{"formula": "diamond cubic Si", "sg": "Fd-3m", "case": "Al on Si's site next to a vacancy of Si, charge -2, spin 1/2, about C2h symmetry, nucleus: Si with 4 Si at 2.34 to 2.37 Å, 2.36 Å from the atom with the most spin, mean of 4 alike", "xc": "HSE06", "remark": "the isotropic part lacks core polarization", "isotropic ²⁹Si hyperfine coupling a [MHz]": -3.15, "axial ²⁹Si hyperfine coupling b (A∥ = a + 2b) [MHz]": -2.72}